compound, theory, ε_inf, minimum optical phonon frequency at q = 0 [1/cm], highest zone-centre vibrational frequency including the LO shift [1/cm], average polar-mode frequency ⟨ω⟩ [1/cm], experimental value
cubic perovskite ZrBaO3, HSE06 hybrid DFT, 4.25, 100, 696, 120, electronic permittivity 4